First-principles data

r2SCANh run on rhombohedral LaNa3S3 (R-3) finished: E_onset (α = 10 μm⁻¹) = 4.463 eV, reflectance at 589 nm = 12.45 %, real refractive index (589 nm) = 2.090, optical constant k at λ = 589 nm = 0.000, real refractive index (193 nm) = 1.920, optical constant k at λ = 193 nm = 1.107
rev-vdW-DF2 run on CdGeMg2O4 (Pmm2), on the lattice of CdSnMg2O4 finished: E_onset (α = 10 μm⁻¹) = 1.894 eV, reflectance at 589 nm = 23.96 %, real refractive index (589 nm) = 2.675, optical constant k at λ = 589 nm = 0.752, real refractive index (193 nm) = 1.765, optical constant k at λ = 193 nm = 1.315
r²SCAN run on orthorhombic Y5Ga3N8 (C222), on the lattice of Sc5Ga3N8 finished: E_onset (α = 10 μm⁻¹) = 2.664 eV, reflectance at 589 nm = 25.42 %, real refractive index (589 nm) = 3.000, optical constant k at λ = 589 nm = 0.298, real refractive index (193 nm) = 2.558, optical constant k at λ = 193 nm = 1.160
GGA-PBEsol run on AgAl3In2Se8 (P-4) finished: E_onset (α = 10 μm⁻¹) = 2.423 eV, reflectance at 589 nm = 26.95 %, real refractive index (589 nm) = 3.142, optical constant k at λ = 589 nm = 0.222, real refractive index (193 nm) = 1.881, optical constant k at λ = 193 nm = 2.283